cristobalite-type BAsO4, at 6 GPa; DFT-r2SCAN; conduction-band effective mass: 0.62 m0
AlInN2 in R-3m, no. 166; DFT-r2SCAN; conduction-band effective mass: 0.20 m0
InGa2P2As in P3m1; DFT-PBE; conduction-band effective mass: 0.04 m0
Ba2SrAl3Si3H3 in R3, no. 146; DFT-PBEsol; conduction-band effective mass: 0.27 m0